Calculated properties

Q: What does r²SCAN give for a neutral Sn antisite on the Pb site (site 1 of 2) in CdPb3S6Sn2 in P-1 (relative to the pure elements, supercell of 36 atoms) (remark: doubtful: it includes the strain energy of another functional's geometry)?
A: The E_form is 0.54 eV.

Task: estimate the r²SCAN result for a neutral Ge vacancy defect (site 1 of 2) in ordered Ge0.25Si0.75 in P31m (Si-rich environment, 72 atoms per supercell) (remark: doubtful).
Answer: E_form 3.75 eV

Q: What does MACE-MPA-0 (machine-learned potential) give for a neutral Cu vacancy defect in Al2CuPt3 in P4/mmm (relative to the pure elements, supercell of 24 atoms)?
A: The E_form is 0.88 eV.

Task: estimate the N12 result for a neutral Ga vacancy (site 3 of 4) in Ga2PAs in Pmc21 (32-atom cell, from the pure elements) (remark: doubtful: it includes the strain energy of another functional's geometry).
Answer: E_form 3.56 eV

Task: estimate the PBEsol result for a neutral Pd-on-Cu antisite in Pd5Au2Cu in Pbam (32-atom cell, from the pure elements).
Answer: E_form 0.21 eV

Task: estimate the PBEsol result for a neutral Pt antisite on the Ni site in BaNi2Pt3 in P6/mmm (relative to the pure elements, supercell of 36 atoms).
Answer: E_form -0.05 eV

Q: What does PET-OMat-S (machine-learned potential) give for a neutral Pb antisite on the S site (next to 6 Pb) in BaPb2S3 in P-3m1 (relative to the pure elements, supercell of 24 atoms)?
A: The E_form is 3.38 eV.

Task: estimate the SevenNet-l3i5 (machine-learned potential) result for a neutral F vacancy defect in F6NaRhSr in P312 (relative to the pure elements, supercell of 27 atoms).
Answer: E_form 3.99 eV